Task: estimate the r²SCAN, with independent particles result for NaPrPb [Pnma].
Answer: extinction coefficient k of the film at 248 nm 2.27 and n$_{film}$(248 nm) 1.25

Task: estimate the r²SCAN, with independent particles result for Sc$_2$HfSe$_4$ [Cmmm].
Answer: extinction coefficient k of the film at 248 nm 1.39 and n$_{film}$(248 nm) 2.72

Task: estimate the r²SCAN, with independent particles result for TaMn$_2$Pt$_9$ [P4/mmm].
Answer: extinction coefficient k of the film at 248 nm 2.66 and n$_{film}$(248 nm) 1.35

Q: What does r²SCAN, with independent particles give for NaSrZn$_3$Si [Fmmm]?
A: The extinction coefficient k of the film at 248 nm is 1.86 and the n$_{film}$(248 nm) is 1.15.

Q: What does r²SCAN with the gap of HSE06, with independent particles give for Bi2Al4O9 [Pbam]?
A: The extinction coefficient k of the film at 248 nm is 0.07 and the n$_{film}$(248 nm) is 2.47.

Q: What does r²SCAN, with independent particles give for FeCoAl$_4$ [P4/mmm]?
A: The extinction coefficient k of the film at 248 nm is 3.13 and the n$_{film}$(248 nm) is 2.50.

Task: estimate the r²SCAN, with independent particles result for VCr [Pm$\bar{3}$m].
Answer: extinction coefficient k of the film at 248 nm 3.68 and n$_{film}$(248 nm) 1.20

Task: estimate the r²SCAN with the gap of HSE06, with independent particles result for BeB$_2$C$_2$ [Pmmn].
Answer: extinction coefficient k of the film at 248 nm 1.71 and n$_{film}$(248 nm) 2.83

Task: estimate the r²SCAN+rVV10 with the gap of HSE06, with independent particles result for γ-germanium telluride.
Answer: extinction coefficient k of the film at 248 nm 2.45 and n$_{film}$(248 nm) 0.65

Task: estimate the r²SCAN+rVV10, with independent particles result for PrSbTe [P4/nmm].
Answer: extinction coefficient k of the film at 248 nm 2.74 and n$_{film}$(248 nm) 2.34

Q: What does r²SCAN+U with the gap of HSE06, with independent particles give for RbNiAsO4 [R-3]?
A: The extinction coefficient k of the film at 248 nm is 0.00 and the n$_{film}$(248 nm) is 1.95.

Q: What does r²SCAN, with independent particles give for Sc4HfN4 [R-3m]?
A: The extinction coefficient k of the film at 248 nm is 1.20 and the n$_{film}$(248 nm) is 2.57.

Task: estimate the r²SCAN+U with the gap of HSE06, with independent particles result for AgCr3O8 [C2/m].
Answer: extinction coefficient k of the film at 248 nm 1.37 and n$_{film}$(248 nm) 2.47

Q: What does r²SCAN, with independent particles give for PbTaSe2 [P-6m2]?
A: The extinction coefficient k of the film at 248 nm is 2.58 and the n$_{film}$(248 nm) is 2.39.

Task: estimate the r²SCAN, with independent particles result for In$_7$Pb$_2$ [P$\bar{3}$1m].
Answer: extinction coefficient k of the film at 248 nm 2.51 and n$_{film}$(248 nm) 0.27

Task: estimate the r²SCAN, with independent particles result for Sc2NiSi [Amm2].
Answer: extinction coefficient k of the film at 248 nm 1.89 and n$_{film}$(248 nm) 1.84

Task: estimate the r²SCAN+U with the gap of HSE06, with independent particles result for epsilon-iron oxyhydroxide [Pmn2$_1$].
Answer: extinction coefficient k of the film at 248 nm 1.00 and n$_{film}$(248 nm) 2.57

Task: estimate the r²SCAN+U with the gap of HSE06, with independent particles result for NiIn$_2$GeO$_6$ [P2$_1$/c].
Answer: extinction coefficient k of the film at 248 nm 0.31 and n$_{film}$(248 nm) 2.39

Task: estimate the r²SCAN, with independent particles result for V$_6$AlGe [P4/mmm].
Answer: extinction coefficient k of the film at 248 nm 2.64 and n$_{film}$(248 nm) 1.72

Q: What does r²SCAN, with independent particles give for NaLi$_2$Pb$_3$ [P6/mmm]?
A: The extinction coefficient k of the film at 248 nm is 2.11 and the n$_{film}$(248 nm) is 1.04.

Task: estimate the r²SCAN, with independent particles result for Hf$_6$CN$_5$ [C2/m].
Answer: extinction coefficient k of the film at 248 nm 0.78 and n$_{film}$(248 nm) 2.63

Q: What does r²SCAN with the gap of HSE06, with independent particles give for Ca$_3$SnTe$_4$ [R$\bar{3}$m]?
A: The extinction coefficient k of the film at 248 nm is 2.54 and the n$_{film}$(248 nm) is 1.66.

Q: What does r²SCAN, with independent particles give for LaAgHg$_5$ [P4/mmm]?
A: The extinction coefficient k of the film at 248 nm is 1.77 and the n$_{film}$(248 nm) is 1.16.

Task: estimate the r²SCAN+U with the gap of HSE06, with independent particles result for Na$_2$CuFeO$_4$ [P2/m].
Answer: extinction coefficient k of the film at 248 nm 0.69 and n$_{film}$(248 nm) 1.84

Q: What does r²SCAN+rVV10, with independent particles give for Bi16Te3 [R-3m]?
A: The extinction coefficient k of the film at 248 nm is 1.75 and the n$_{film}$(248 nm) is 0.84.

Q: What does r²SCAN, with independent particles give for LaPd2O4 [I41/a]?
A: The extinction coefficient k of the film at 248 nm is 0.99 and the n$_{film}$(248 nm) is 2.22.

Q: What does r²SCAN+rVV10 with the gap of HSE06, with independent particles give for rhombohedral lead metaniobate [R3m]?
A: The extinction coefficient k of the film at 248 nm is 0.74 and the n$_{film}$(248 nm) is 3.45.

Task: estimate the r²SCAN, with independent particles result for VOs [Pm$\bar{3}$m].
Answer: extinction coefficient k of the film at 248 nm 3.77 and n$_{film}$(248 nm) 1.73

Task: estimate the r²SCAN, with independent particles result for Fe$_5$Co$_4$ [I4/mmm].
Answer: extinction coefficient k of the film at 248 nm 2.52 and n$_{film}$(248 nm) 1.02

Q: What does r²SCAN, with independent particles give for TaMn3Pd12 [P4/mmm]?
A: The extinction coefficient k of the film at 248 nm is 2.36 and the n$_{film}$(248 nm) is 1.28.

Task: estimate the r²SCAN, with independent particles result for ScHf3Si4 [Pm].
Answer: extinction coefficient k of the film at 248 nm 2.45 and n$_{film}$(248 nm) 2.40

Q: What does r²SCAN with the gap of HSE06, with independent particles give for MgVO3 [Cmcm]?
A: The extinction coefficient k of the film at 248 nm is 0.18 and the n$_{film}$(248 nm) is 1.82.